Computed values

rev-vdW-DF2 gives the reaction H2O* → OH* + H* on Si-terminated PtSi(011) (axes b < a < c) precovered with 15.8 Si per nm² (1.58 nm² cell) (remark: this method missed its lab check on clean surfaces' barriers; the surface itself rearranges; the layer rearranges into a lower form than its reference; an adsorbed state may be short-lived; the search may have missed a lower arrangement of the layer) a reverse activation barrier from the separately adsorbed products of 1.78 eV. RPBE//rev-vdW-DF2 gives the reaction Si2H6* → 2 SiH3* on Si-terminated tetragonal WSi2(112) precovered with 4.8 CH3 per nm² (1.24 nm² cell) (remark: the barrier may be too high, as the path starts above the reactants' lowest state; the layer rearranges into a higher form than its reference, and a lower one may exist) a reverse activation barrier from the separately adsorbed products of 1.58 eV, an energy of the transition state relative to the gas-phase reactant of 2.86 eV and an energy of the transition state less that on the clean surface, both relative to the gas of 1.93 eV. rev-vdW-DF2 predicts that SiH3CH3* → SiH2CH3* + H* on C-precovered, Si-terminated Mo3Si(110) (11.1 C/nm²) (1.35 nm² cell) (remark: this method missed its lab check on clean surfaces' barriers; the surface itself rearranges; the layer rearranges into a lower form than its reference; the layer has a lower arrangement that the search missed; counts from the reactant's rearranged layer; may include a further rebuilding of the surface) has a reverse activation barrier from the separately adsorbed products of 1.16 eV. optB88-vdW//rev-vdW-DF2 gives NiCl2* + H* -> NiCl* + HCl* on Ni/Si-terminated NiSi(111), H precoverage 2.6 per nm² (1.16 nm² cell) (remark: the same calculation in rev-vdW-DF2 missed its lab check on clean surfaces' barriers; the layer rearranges into a higher form than its reference, and a lower one may exist; the barrier may be too low, as DFT didn't follow the whole path) a reverse activation barrier from the separately adsorbed products of 0.22 eV. RPBE//rev-vdW-DF2 gives the reaction SiHCl3* → SiHCl2* + Cl* on Si-terminated CoSi2(111) precovered with 6.3 CH2CHCH2 per nm² (1.12 nm² cell) (remark: the surface itself rearranges; the layer rearranges into a higher form than its reference, and a lower one may exist; an adsorbed state may be short-lived; the search may have missed a lower arrangement of the layer; the barrier may be too low, as DFT didn't follow the whole path) a reverse activation barrier from the separately adsorbed products of 2.95 eV. RPBE//rev-vdW-DF2 gives SiH3Cl* → SiH2Cl* + H* over Si-terminated NiSi2(111) in the presence of 1.7 PF3 per nm² (1.15 nm² cell) (remark: an adsorbed state may be short-lived) a reverse activation barrier from the separately adsorbed products of 1.54 eV. optB88-vdW//rev-vdW-DF2 gives Si2H6(a) → SiH3SiH2(a) + H(a) on the Ru(10-15) surface with a preadsorbed silicon density of 5.9 atoms/nm² (1.35 nm² cell) (remark: the same calculation in rev-vdW-DF2 missed its lab check on clean surfaces' barriers; an adsorbate has partly split) a reverse activation barrier from the separately adsorbed products of 0.97 eV. RPBE//rev-vdW-DF2 gives CH3OH* dissociation to CH3O* + H* on CH2CHCH2/Ir(111) with 2.9 CH2CHCH2 species/nm² (1.03 nm² cell) a reverse activation barrier from the separately adsorbed products of 0.41 eV. RPBE//rev-vdW-DF2 predicts that Si2H6* dissociation to SiH3SiH2* and H* on C6H6-precovered (1.7 nm⁻²), Si-terminated C54-TiSi2(111) (1.82 nm² cell) has a reverse activation barrier from the separately adsorbed products of 0.18 eV and an energy of the transition state relative to the gas-phase reactant of 0.17 eV.